Computed values

| compound | symmetry | functional | result | experimental value |
|---|---|---|---|---|
| Ta-Co-Ir compound TaCoIr₂ | I4̄m2 | r2SCAN | density 18.54 g/cm³; mean distance to the nearest neighbour 2.688 Å; lattice constant a 3.802 Å; lattice constant c 7.740 Å; mean distance from the Co site to its 12 nearest neighbours 2.704 Å | - |
| CaAl₂SiGeO₈ | P3 | r2SCAN | density 3.115 g/cm³; mean distance to the nearest neighbour 1.736 Å; lattice constant a 5.173 Å; lattice constant c 7.425 Å; mean distance from Si to its 4 nearest neighbours 1.633 Å; mean distance from Ge to its 4 nearest neighbours 1.740 Å | - |
| NaScSSe | P3m1 | PBEsol | density 3.184 g/cm³; mean distance to the nearest neighbour 2.627 Å; lattice constant a 3.844 Å; lattice constant c 7.296 Å; mean distance from the Na site to its 4 nearest neighbours 2.796 Å | - |
| La₂Ni₈SiGe | Immm | r2SCAN | density 8.184 g/cm³; mean distance to the nearest neighbour 2.470 Å; lattice constant a 5.193 Å; lattice constant b 7.974 Å; lattice constant c 8.312 Å; mean distance from Si to its 8 nearest neighbours 2.400 Å | - |
| aluminum nitride | P6₃/mmc | r2SCAN | density 4.045 g/cm³; mean distance to the nearest neighbour 2.035 Å; lattice constant a 2.833 Å; lattice constant c 4.841 Å; shortest distance from Al to another atom 2.035 Å | AlN (point group 6mm, P63mc): density 3.26 g/cm³ |
| Ca-La-Pd-Cu compound CaLaPdCu | F4̄3m | r2SCAN | density 6.247 g/cm³; mean distance to the nearest neighbour 3.111 Å; lattice constant a 7.185 Å; mean distance from the Pd site to its 8 nearest neighbours 3.111 Å | - |
| Y-Ti-Pt-Al compound YTiPt₄Al₂ | P6̄m2 | r2SCAN | density 11.65 g/cm³; mean distance to the nearest neighbour 2.636 Å; lattice constant a 4.247 Å; lattice constant c 8.860 Å; mean distance from the Ti site to its 14 nearest neighbours 2.984 Å | - |
| Zn-Sc-Os compound Zn₃Sc₂Os | P4/mmm | r2SCAN | density 7.979 g/cm³; mean distance to the nearest neighbour 2.728 Å; lattice constant a 3.270 Å; lattice constant c 9.270 Å; mean distance from the Zn site to its 12 nearest neighbours 2.892 Å | - |
| CaB₂ZrS₃O₃ | P1 | r2SCAN | density 3.218 g/cm³; mean distance to the nearest neighbour 1.677 Å; lattice constant a 5.083 Å; lattice constant b 5.413 Å; lattice constant c 6.772 Å; mean distance from the Ca site to its 12 nearest neighbours 2.957 Å | - |
| CaTlInBr₄ (calcium thallium indium bromide) | Cm | HSE06 | density 4.312 g/cm³; mean distance to the nearest neighbour 2.977 Å; lattice constant b 4.315 Å; lattice constant c 9.372 Å; β of the conventional cell 117.2 °; mean distance from Tl to its 8 nearest neighbours 3.565 Å | - |
| InAl₂AsPSb | C2 | HSE06 | density 4.273 g/cm³; mean distance to the nearest neighbour 2.487 Å; lattice constant a 5.900 Å; lattice constant b 17.71 Å; lattice constant c 5.898 Å; β of the conventional cell 90.46 ° | - |
| Fe-Ni-In compound Fe₂Ni₂In | R3̄m | r2SCAN | density 8.785 g/cm³; mean distance to the nearest neighbour 2.478 Å; lattice constant a 4.116 Å; lattice constant c 13.29 Å; mean distance from the In site to its 8 nearest neighbours 2.614 Å | - |